Computed values

bare Ru(0001), reaction Hf(NEtMe)4 → C12H31HfN4* + H* (by C-H scission; Hf(NEtMe)4 = tetrakis(ethylmethylamido)hafnium), 1.01 nm² cell, gas at 10 Pa | transition-state theory on r2SCAN+rVV10 (remark: this method missed its lab check on sticking probabilities; crowded by its periodic images) | Arrhenius activation energy for reaction from the adsorbed state (250 °C) 0.29 eV | log10 of the forward prefactor in s⁻¹ at 250 °C, with the adsorbed state as the initial state 13.1 | lg(k/s⁻¹) for the reaction starting from the adsorbed state, 250 °C 10.3 | log10 of the back-reaction rate constant in s⁻¹ at 250 °C 3.8 | log10 γ (γ = reaction probability per collision) at 250 °C 0.0
bare Cu(111) surface, reaction Ru(tmm)(CO)3 → Ru(tmm)(CO)2* + CO* (Ru(tmm)(CO)3 = tricarbonyl(trimethylenemethane)ruthenium) at a full inhibitor layer of acetylacetone (enol) (bound by Hacac → C5H7O2* + ½ H2; 2.7 per nm²), 1.48 nm² supercell, gas pressure 10 Pa | transition-state theory on rev-vdW-DF2//r2SCAN+rVV10 (remark: not checked against measurements; from a constrained structure, not a true saddle; the inhibitors move aside, over an unknown barrier; the top may be a constrained point on the way into the layer; with estimated vibrations) | Arrhenius activation energy for reaction from the adsorbed state (250 °C) 1.07 eV | lg(k/s⁻¹) for the reaction starting from the adsorbed state, 250 °C 1.8 | log10 of the back-reaction rate constant in s⁻¹ at 250 °C 1.3 | log10(forward TOF / s⁻¹) at 250 °C, without the back reaction -9.7
dehydrated amorphous SiO$_{2}$ with 1.4 free OH groups per nm² and strained, exposed Si atoms, reaction O-H* + Hf(NMe2)4 → O-Hf(NMe2)3* + HNMe2 (Hf(NMe2)4 = tetrakis(dimethylamido)hafnium) at a full inhibitor layer of butanethiol (bound by BuSH → C4H9S* + H*; 0.7 per nm²), 1.45 nm² supercell, gas pressure 10 Pa | transition-state theory on r2SCAN+rVV10 (remark: not checked against measurements; from a constrained structure, not a true saddle; one patch of a glass that a learned potential made; the slab has a lower form; with estimated vibrations) | Arrhenius activation energy for reaction from the adsorbed state (250 °C) 1.11 eV | log10 of the forward prefactor in s⁻¹ at 250 °C, with the adsorbed state as the initial state 13.1 | lg(k/s⁻¹) for the reaction starting from the adsorbed state, 250 °C 2.4 | log10 of the back-reaction rate constant in s⁻¹ at 250 °C 1.3 | log10 γ (γ = reaction probability per collision) at 250 °C -2.7
a-Al$_{2}$O$_{3}$ (7.2 OH/nm²), reaction CH3O3S* + H2 → MeSO3H + H* at a full inhibitor layer of methanesulfonic acid (bound by MeSO3H + OH* → CH3SO3* + H2O; 3.6 per nm²), 1.11 nm² supercell, gas pressure 10 Pa | transition-state theory on HSE06-D3(BJ)//r2SCAN+rVV10 (remark: r2SCAN+rVV10 missed its lab check on layers' densities and losses; a lower path may exist; one patch of a glass that a learned potential made; the reference surface relaxed to a lower form; the slab has a lower form) | Arrhenius activation energy for reaction from the adsorbed state (250 °C) 2.15 eV | lg(k/s⁻¹) for the reaction starting from the adsorbed state, 250 °C -10.2 | log10 of the back-reaction rate constant in s⁻¹ at 250 °C 7.1 | log10 γ (γ = reaction probability per collision) at 250 °C -24.3
bare W(110) surface, reaction HfCp(NMe2)3 → C11H22HfN3* + H* (by C-H scission; HfCp(NMe2)3 = (cyclopentadienyl)tris(dimethylamido)hafnium) at a full inhibitor layer of butanethiol (bound by BuSH → C4H9* + S* + ½ H2; 2.7 per nm²), less one molecule per cell,, 1.48 nm² supercell, gas pressure 10 Pa | transition-state theory on rev-vdW-DF2//r2SCAN+rVV10 (remark: not checked against measurements; an unconfirmed saddle; with estimated vibrations) | Arrhenius activation energy for reaction from the adsorbed state (250 °C) 0.35 eV | lg(k/s⁻¹) for the reaction starting from the adsorbed state, 250 °C 9.8 | log10 of the back-reaction rate constant in s⁻¹ at 250 °C 3.7 | log10 γ (γ = reaction probability per collision) at 250 °C -2.7
a-Si$_{3}$N$_{4}$ surface bearing 4.3 NH$_{2}$ groups and 4.3 NH groups per nm², reaction Ru(PhEt)(Et-chd) → Ru(PhEt)* + Et-chd (Ru(PhEt)(Et-chd) = (1-ethyl-1,4-cyclohexadiene)(ethylbenzene)ruthenium) at a full inhibitor layer of butanal (bound by butanal → C4H8O*; 0.9 per nm²), 1.16 nm² supercell, gas pressure 10 Pa | transition-state theory on optB88-vdW//r2SCAN+rVV10 (remark: not checked against measurements; from a constrained structure, not a true saddle; its edge-sharing tetrahedra may be unusually reactive; one patch of a glass that a learned potential made; the slab has a lower form; with estimated vibrations) | Arrhenius activation energy for reaction from the adsorbed state (250 °C) 1.60 eV | lg(k/s⁻¹) for the reaction starting from the adsorbed state, 250 °C 0.6 | log10 γ (γ = reaction probability per collision) at 250 °C -14.7
a-HfO$_{2}$ (6.7 OH/nm²), reaction OH* + BuNH2 → C4H10N* + H2O (BuNH2 = butylamine), 1.19 nm² supercell, gas pressure 10 Pa | transition-state theory on ωB97M-V//r2SCAN+rVV10 (remark: r2SCAN+rVV10 missed its lab check on sticking probabilities; one patch of a glass that a learned potential made) | Arrhenius activation energy for reaction from the adsorbed state (250 °C) 1.32 eV | lg(k/s⁻¹) for the reaction starting from the adsorbed state, 250 °C 0.1 | log10 of the back-reaction rate constant in s⁻¹ at 250 °C 11.5 | log10 γ (γ = reaction probability per collision) at 250 °C -5.5
bare Mo(110), reaction GaCl3 → GaCl2* + Cl* at a full inhibitor layer of aniline (bound by aniline → C6H6N* + ½ H2; 2.6 per nm²), 1.54 nm² cell, gas at 10 Pa | transition-state theory on optB88-vdW//r2SCAN+rVV10 (remark: not checked against measurements; from a constrained structure, not a true saddle; the inhibitors move aside, over an unknown barrier; with estimated vibrations) | Arrhenius activation energy for reaction from the adsorbed state (250 °C) 0.46 eV | lg(k/s⁻¹) for the reaction starting from the adsorbed state, 250 °C 8.6 | log10 of the back-reaction rate constant in s⁻¹ at 250 °C 10.6 | log10(forward TOF / s⁻¹) at 250 °C, without the back reaction 4.2